{"formula": "reaction of AlF3 with HBr to form AlBrF2 and HF in the gas phase", "xc": "ωB97X-D3(BJ)", "ΔS‡(298 K, 1 bar) relative to separated reactants on the singlet surface [J/(mol K)]": -134.0, "ΔZPVE from the separated reactants to the singlet TS [kJ mol⁻¹]": 0.6}
{"formula": "the gas-phase protolysis In(CH3)2I + HI → In(CH3)I2 + CH4", "xc": "ωB97X-D3(BJ)", "ΔS‡(298 K, 1 bar) relative to separated reactants on the singlet surface [J/(mol K)]": -141.5, "ΔZPVE from the separated reactants to the singlet TS [kJ mol⁻¹]": -0.4}
{"formula": "ligand redistribution SiBr2(CH3)2(g) + Al(CH3)3(g) → SiBr(CH3)3(g) + Al(CH3)2Br(g)", "xc": "ωB97X-D3(BJ)", "ΔS‡(298 K, 1 bar) relative to separated reactants on the singlet surface [J/(mol K)]": -198.2, "ΔZPVE from the separated reactants to the singlet TS [kJ mol⁻¹]": 10.4}
{"formula": "reaction of MoOCl3 with HCOOH to form MoO(HCOO)Cl2 and HCl in the gas phase", "xc": "ωB97X-D3(BJ)", "entropy of activation at 298 K and 1 bar (doublet pathway, from separated reactants) [J/(mol K)]": -189.6, "ZPE contribution to ΔH‡ relative to the separated reactants on the doublet surface [kJ mol⁻¹]": -5.7}
{"formula": "protolytic ligand exchange Ir(acac)(cod) + H2O2 → Ir(OOH)(cod) + Hacac in the gas phase", "case": "Hacac: acetylacetone (enol), acac: acetylacetonate, cod: 1,5-cyclooctadiene", "xc": "ωB97X-D3(BJ)", "ΔS‡(298 K, 1 bar) relative to separated reactants on the singlet surface [J/(mol K)]": -167.2, "ΔZPVE from the separated reactants to the singlet TS [kJ mol⁻¹]": 3.5}
{"formula": "gas-phase oxidative addition Rh(C2H4)2(acac) + PH3 → RhH(C2H4)2(acac)(PH2)", "case": "acac: acetylacetonate", "xc": "ωB97X-D3(BJ)", "ΔS‡(298 K, 1 bar) relative to separated reactants on the singlet surface [J/(mol K)]": -154.1, "ΔZPVE from the separated reactants to the singlet TS [kJ mol⁻¹]": 4.4}
{"formula": "gas-phase reaction of MoI4 with CH4 giving the oxidative-addition product MoH(CH3)I4", "xc": "ωB97X-D3(BJ)", "ΔS‡(298 K, 1 bar) relative to separated reactants on the singlet surface [J/(mol K)]": -139.4, "ΔZPVE from the separated reactants to the singlet TS [kJ mol⁻¹]": -0.4}
{"formula": "reaction of SiH2IOCH3 with CH3OH to form SiH2(OCH3)2 and HI in the gas phase", "xc": "ωB97X-D3(BJ)", "ΔS‡(298 K, 1 bar) relative to separated reactants on the singlet surface [J/(mol K)]": -175.8, "ΔZPVE from the separated reactants to the singlet TS [kJ mol⁻¹]": 7.2}
{"formula": "the gas-phase addition RuOF4 + H2S → Ru(OH)(SH)F4", "xc": "ωB97X-D3(BJ)", "remark": "spin-contaminated", "ΔS‡(298 K, 1 bar) from separated reactants on the triplet surface [J/(mol K)]": -130.1, "zero-point component of ΔH‡ for the S = 1 pathway vs. separated reactants [kJ mol⁻¹]": -4.3}
{"formula": "gas-phase protolysis Sc(Me-amd)Cp2 + HCl → Sc(Me-amd)CpCl + CpH", "case": "Me-amd: N,N'-dimethylacetamidinate", "xc": "ωB97X-D3(BJ)", "ΔS‡(298 K, 1 bar) relative to separated reactants on the singlet surface [J/(mol K)]": -159.5, "ΔZPVE from the separated reactants to the singlet TS [kJ mol⁻¹]": 0.0}
{"formula": "the gas-phase ligand exchange TaH2Cl3 + SiH4 → TaH3Cl2 + SiH3Cl", "xc": "ωB97X-D3(BJ)", "ΔS‡(298 K, 1 bar) relative to separated reactants on the singlet surface [J/(mol K)]": -144.3, "ΔZPVE from the separated reactants to the singlet TS [kJ mol⁻¹]": 7.8}
{"formula": "ligand redistribution HfF4(g) + SiCl(CH3)3(g) → HfClF3(g) + SiF(CH3)3(g)", "xc": "ωB97X-D3(BJ)", "ΔS‡(298 K, 1 bar) relative to separated reactants on the singlet surface [J/(mol K)]": -155.9, "ΔZPVE from the separated reactants to the singlet TS [kJ mol⁻¹]": 3.2}